DFT results

| formula | case | theory | remark | result |
|---|---|---|---|---|
| α-cristobalite SiO2(101) with 4.9 single silanols per nm² | reaction Y-O-H* + AlMe3 → Y-O-AlMe2* + CH4 (next cycle's ligand exchange; following O-H* + YCp3 → O-Y(C5H5)2* + CpH and then O-Y(C5H5)2* + H2O → O-Y(C5H5)(OH)* + CpH and then O-Y(C5H5)(OH)* + H2O → O-Y(OH)2* + CpH; the grafted Y is bonded to three O and one OH of the surface), 1.63 nm² cell | HSE06-D3(BJ)//r2SCAN+rVV10 with a ωB97M-V cluster correction | not checked against measurements; a surface group had already gained or lost an atom, unlike in the equation; the starting fragment isn't quite the equation's | adsorption energy E_ads of the reactant (negative = exothermic) -2.10 eV; reaction energy from separated reactants to separated products -2.42 eV; net energy change for adsorption plus surface reaction, starting from separated reactants and excluding product desorption -2.50 eV; gaseous product desorption energy 0.09 eV |
| hydrogen-terminated germanium (110) with one Ge-H bond per top-layer atom | etch step (*Ge)(*GeH)2Ge• + CF4(g) → (*Ge)(*GeH)2GeF + CF3(g) (the dangling bond taking F from CF4), cell area 1.36 nm² | RPBE//r2SCAN+rVV10 | not checked against measurements | adsorption energy E_ads before reaction (negative = exothermic) 0.04 eV; reaction energy from separated reactants to separated products 0.63 eV; energy of reaction from infinitely separated reactants to surface-bound products prior to desorption 0.76 eV; desorption energy of the gas-phase product -0.13 eV |
| Si(111), with one H on each top Si atom | etch step Cl2(g) → Cl (on a further Si) + Cl (on a further Si), with the surface's Si-Si and Si-Si parted, and Si-H formed (the first reaction of Cl2 near the Ge-Si back bond of (*Si)GeCl3), 1.15 nm² cell | r2SCAN+rVV10 | not checked against measurements | E_ads before reaction (negative = bound) -0.27 eV; product energy with respect to the separated reactants -0.84 eV |
| amorphous Si3N4 with 4.3 NH2 and 4.3 NH per nm² | etch step (*N)3Si(NH2) + HCl(g) → (*N)2SiCl(NH2) + *NH (HCl breaking the Si-N back bond), initial Si site coordination: 4 N at 1.73/1.73/1.79/1.79 Å, A_cell = 1.16 nm² | rev-vdW-DF2//r2SCAN+rVV10 | not checked against measurements; a proton is already shared or passed in the adsorbed state; one patch of a glass that a learned potential made; one site of one small amorphous model; the surface is metastable, as it has a lower form | E_ads before reaction (negative = bound) -1.26 eV |